Simulation summary

We ran BEEF-vdW on SnCdTeO6 in P312 and found that its cell volume per atom is 13.7 Å³/atom. We ran DFT-PBEsol on Cd3HgZn3Te7 in R3m and found that its E_f is -0.34 eV per atom. When Al3Cd3Sb3S2O in Cm is calculated with HISS, the mixing enthalpy with respect to R3m CdAlSbS and R3m CdAlSbO is 2.396 meV atom⁻¹. We ran DFT-r2SCAN on ZnAgAu2Y2Mg2 in P-4m2 (on the lattice of Mg2Sc2Au2AgZn) and found that its DOS near E_F (about ±0.2 eV) is 0.497 states/eV per atom. We ran DFT-r2SCAN on Ta3VC2 in Pm and found that its cell volume per atom is 13.1 Å³/atom. When 1T-HfSe2 (+1% uniaxial strain along [0001]) is calculated with rev-vdW-DF2, the strain-induced change in total energy is 0.222 meV atom⁻¹ and the uniaxial tensile stress (negative in compression) is 0.360 GPa. When Zr2P in P4/nmm is calculated with MACE-MPA-0 (machine-learned potential), the cell volume per atom is 18.1 Å³/atom. When SnHf2S3Se3 in P3m1 (-1.5% biaxial strain in the (0001) plane) is calculated with BEEF-vdW (remark: doubtful: the gap is so narrow that the bands may be crossed or inverted), the theoretical energy band gap is 0.13 eV. We ran Stillinger-Weber (force field) on ZnSe (+2.25% uniaxial strain along [110]) and found that its strain-induced change in total energy is 2.838 meV atom⁻¹ and its uniaxial tensile stress (negative in compression) is 1.813 GPa. We ran rVV10 on BaSnO3 in C2/m (on the lattice of PbSnO3) (remark: without LO-TO splitting) and found that its highest optical phonon frequency at Γ is 641 1/cm. In experiments on BaSnO3 (cubic perovskite, Pm-3m), the highest zone-centre phonon is 723 cm⁻¹ (single crystal, LO3 mode, flux-grown, far-IR spectroscopy). When chalcopyrite ZnSiN2 (+1% biaxial strain in the (110) plane) is calculated with PET-MAD-S 1.6 (machine-learned potential) (remark: without LO-TO splitting), the highest optical phonon frequency at Γ is 864 1/cm. We ran MS2 on ordered Mg0.75Zn0.25O in P4/nmm (-1.5% biaxial strain in the (001) plane) and found that its theoretical energy band gap is 2.71 eV. When PdCoGe2Si2 in R-3m is calculated with DFT (LDA) (remark: doubtful: it includes the strain energy of another functional's geometry), the E_f is -0.32 eV per atom. When ordered In0.125Ga0.875P in R3m is calculated with PET-OMat-S+D3(BJ) (machine-learned potential), the mean phonon thermal conductivity κ_ph at a temperature of 300 K is 38.81 W/(m·K), the 300 K lattice thermal conductivity (LTC) transverse to the c axis is 46.64 W/(m·K), the lattice thermal conductivity κ_L along c at 300 K is 23.14 W/(m·K) and the orientation-averaged phonon thermal conductivity at 300 K for isotopically pure material is 41.39 W/(m·K). When In4CuAu in P4/mmm (+1% biaxial strain in the (110) plane) is calculated with DFT-PBEsol, the lowest zone-centre optic mode frequency (negative when imaginary) is 64.67 1/cm. When PbFe2Ba3O9 in P-3m1 is calculated with DFT-HSE06 (remark: not the ground state), the DOS near E_F (about ±0.4 eV) is 0.076 states/eV per atom, the spin polarization ratio near the Fermi energy is 95.24 % and the maximum spin magnetic moment on a single atom is 3.705 μB.